Simulation summary

We ran r²SCAN on HfWN (space group P31m) (+1.6% biaxial strain in the (11-20) plane) and found that its V/N is 13.7 Å^3/atom.
We ran PBE+D3(BJ) on GaIn3Se3S (space group P3m1) (under biaxial strain of -1% in the (0001) plane) and found that its V/N is 27.1 Å^3/atom.